Simulation summary

formula & space group & system & method & remark & result \\
\hline
MoSn2 & Fddd & - & PET-OMat-S (machine-learned potential) & - & volume 21 Å³ per atom \\
Sn4Se3S & C2 & - & PET-OMat-S (machine-learned potential) & - & formation energy -0.3 eV per atom \\
rhombohedral N₃O₆TlZn & R3, no. 146 & fixed CdTlN₃O₆ cell & DFT (r2SCAN) & doubtful & hole mass (harmonic mean over directions) 1.620 m_e \\
rhombohedral F₆MoNi & R-3, no. 148 & - & PBEsol+SOC & - & largest spin moment on one atom 1.521 μB; largest orbital moment on one atom, in size 0.143 μB \\
trigonal ordered In₀.₅Al₀.₅As & P3m1, no. 156 & - & GW (G₀W₀@r2SCAN) & - & computed smallest direct gap 1.258 eV \\
tetragonal MnNa₂Se₄Sn & I-4, no. 82 & - & DFT (PBEsol) & - & reflectance at 589 nm 24.13 %; refractive index at 589 nm 2.837; extinction coefficient at 589 nm 0.484; refractive index at 193 nm 1.850; extinction coefficient at 193 nm 1.706 \\
Mg7NiO8 & P4/mmm & - & rigid-ion Morse (force field) & - & lowest optical phonon at the zone centre (negative if imaginary) 160.7 cm⁻¹ \\
monoclinic AlGe₃MoV & Cm, no. 8 & - & MACE-MPA-0 (machine-learned potential) & - & lowest optical phonon at the zone centre (negative if imaginary) 82.86 cm⁻¹ \\
monoclinic InNaSc₂Se₄ & P2/m, no. 10 & - & hybrid DFT (HSE06) & - & computed smallest direct gap 0.853 eV; hole mass (harmonic mean over directions) 0.210 m_e \\
hexagonal MnSe & P6₃/mmc, no. 194 & - & PBEsol+DMFT & not the ground state & largest lasting moment of a d shell in the paramagnet 4.009 μB; largest instantaneous moment of a d shell 4.104 μB \\
Zn2Ge3 & C2/m & on the lattice of Mg2Ge3 & DFT (PBEsol) & - & mean distance to the nearest neighbour 2.901 Å; mean distance from the Zn site to its 9 nearest neighbours 2.924 Å \\
L12 AlPt₃ & - & (111)-plane biaxial strain: -2% & PET-MAD-S 1.6 (machine-learned potential) & - & volume 14 Å³ per atom \\
tetragonal CaMnRuSi₂ & I-4m2, no. 119 & 120-degree spiral spin configuration & DFT (r2SCAN) & doubtful & energy relative to the parallel start 149.4 meV per Mn atom \\
rhombohedral ordered Hf₀.₇₅Ti₀.₂₅O₂ & R-3m, no. 166 & at 15 GPa & PET-OMat-S+D3(BJ) (machine-learned potential) & - & volume 10 Å³ per atom \\
tetragonal ordered LaCo₂In₀.₅Ga₁.₅ & P-4m2, no. 115 & [001] axis strained uniaxially by +0.5% & MACE-MPA-0 (machine-learned potential) & - & energy relative to the unstrained cell 0.089 meV/atom; uniaxial stress, positive in tension 0.291 GPa \\
rhombohedral Lu₃O₆Y & R-3, no. 148 & fixed Lu₃ScO₆ cell & DFT (r2SCAN) & - & mean distance to the nearest neighbour 2.147 Å; mean distance from the Y site to its 6 nearest neighbours 2.198 Å \\
Sr2YVO6 & P21/c & at 8 GPa & hybrid DFT (HSE06) & - & computed band gap 3.2 eV \\
cubic AlMgNi₂ & Fm-3m, no. 225 & - & hybrid DFT (HSE06) & - & volume 13 Å³ per atom \\
orthorhombic Co₃Ga₂Ni₃ & Pmmm, no. 47 & - & DFT (r2SCAN) & - & density of states within about 0.2 eV of the Fermi level 0.644 states/eV per atom; spin polarisation near the Fermi level -68.53 %; largest spin moment on one atom 1.822 μB \\
corundum-type O₃Ti₂ & - & [1-100] axis strained uniaxially by -1.5% & PET-OMat-S (machine-learned potential) & - & energy relative to the unstrained cell 1.317 meV/atom; uniaxial stress, positive in tension -2.715 GPa \\
trigonal CoIr₂PdSi₂ & P3m1, no. 156 & (0001)-plane biaxial strain: -3% & vdW-DF-C09 & - & net magnetic moment 0.1 μB per atom \\
PtCu3Al6 & P3m1 & +2.4% biaxial strain in the (0001) plane & DFT (PBEsol) & - & volume 16 Å³ per atom \\
tetragonal Al₂Rh₂Y & I4/mmm, no. 139 & - & mBEEF & - & formation energy -1.0 eV per atom \\
rhombohedral ordered In₀.₆Al₀.₄P₀.₄Sb₀.₆ & R3m, no. 160 & uniaxially strained by +2.4% along [1-100], zero transverse strain & DFT (PBEsol) & - & energy relative to the unstrained cell 4.417 meV/atom; uniaxial stress, positive in tension 2.119 GPa \\